Calculated properties

formula	system	theory	remark	relative energy of the most stable bound configuration found, referenced to the separated reactants [eV]	reaction energy from the deepest bound state found to the separated products [eV]
hexacoordinate site on the (100) face of ScF₃	ligand transfer F* + AlCl(CH3)2 → CH3* + AlFCl(CH3), which hands CH3 to a top Sc atom (originally bonded to 6 F), 1.62 nm² cell	ωB97M-V//r2SCAN+rVV10	not checked against measurements	-2.73	3.38
(101̄0) surface of fluorinated wurtzite-type ZnO, 11.9 F atoms/nm²	ligand transfer F* + Zn(acac)2 → acac* + ZnF(acac), which hands acac to a top Zn atom (originally bonded to 4 F and 1 O), 1.34 nm² cell	HSE06-D3(BJ)//r2SCAN+rVV10	not checked against measurements; the surface is metastable, as it has a lower form	-1.88	2.02
amorphous GaF₃ (a-GaF₃)	ligand transfer F* + SiCl2(CH3)2 → Cl* + SiFCl(CH3)2, which hands Cl to a top Ga atom (originally bonded to 5 F), 1.39 nm² cell	RPBE//r2SCAN+rVV10	not checked against measurements; one site of one small amorphous model	-0.54	-0.20